First-principles data

We ran r²SCAN on a (001) slab of PbNbF6 (lead niobium fluoride) in Fm-3m (8.8 Å thick film) and found that its electron work function is 2.9 eV.
When a (001) slab of ScHfZr2 intermetallic in Pnma (19.2 Å thick film) is calculated with r2SCAN+SOC, the electron work function is 3.2 eV.
When a (100) slab of Hf2PdSi2 (hafnium palladium silicide) in Immm (3.8 Å thick film) is calculated with HSE06 (remark: doubtful), the electron work function is 3.7 eV.
When the (110) surface of Nb2Ru3In in P4/mmm (4.5 Å film) is calculated with BEEF-vdW, the electron work function is 4.7 eV.
We ran HSE06 on a (110) slab of Rh2NiAl intermetallic in Fm-3m (10.4 Å thick film) and found that its electron work function is 4.6 eV.
We ran HSEsol on a (10-10) slab of In2Sn7 intermetallic in P-31m (19.7 Å thick film) and found that its electron work function is 4.1 eV.
We ran HSE06 on a thin film exposing the (100) face of Ca2AgIn intermetallic (parent-cubic {110} orientation, thickness of about 10 Å, with replacement of the outermost calcium by lanthanum) and found that its electron work function is 2.9 eV.
When a (001) slab of ScHfNi intermetallic in Pnma (11.4 Å thick film) is calculated with mBEEF, the electron work function is 3.0 eV.
We ran HSE03 on a (11-20) slab of KPbBi intermetallic in P6_3mc (9.3 Å thick film) and found that its electron work function is 2.3 eV.
When a (110) slab of TiVMoCo intermetallic in P4mm (4.3 Å thick film) is calculated with optB86b-vdW, the electron work function is 4.5 eV.
When a (001) slab of RuNiAl intermetallic in Cmcm (9.4 Å thick film) is calculated with PBEsol, the electron work function is 4.7 eV.
When a (11-20) slab of Ba2Au2SnAs (barium gold tin arsenide) in P-6m2 (9.2 Å thick film) is calculated with r2SCAN+SOC, the electron work function is 3.4 eV.